First-principles data

1. c-In₂O₃, Oᵢ–Hᵢ complex, charge 0, spin 1/2, about C1 symmetry, nucleus: In with 6 O at 2.13 to 2.26 Å, 2.5 Å from the atom with the most spin: HSE06 hybrid DFT (remark: this charge is never the stable one; the isotropic part lacks core polarization) ¹¹⁵In HFC tensor principal value closest to zero -105 MHz, intermediate-magnitude principal value of the ¹¹⁵In hyperfine tensor -108 MHz, principal ¹¹⁵In hyperfine coupling constant of largest magnitude -113 MHz
2. GaInO₄Zn (space group P2/m), Oᵢ–Hf_In complex, Ga and Zn ordered in rows, charge 0, spin 1/2, on the In site with 6 O at a mean 2.19 Å, about Cs symmetry, nucleus: In with 6 O at 2.09 to 2.25 Å, 4.45 Å from the atom with the most spin, mean of 2 alike: HSE06 hybrid DFT (remark: this charge is never the stable one; the isotropic part lacks core polarization) ¹¹⁵In HFC tensor principal value closest to zero 10.0 MHz, intermediate-magnitude principal value of the ¹¹⁵In hyperfine tensor 10.2 MHz, principal ¹¹⁵In hyperfine coupling constant of largest magnitude 15.2 MHz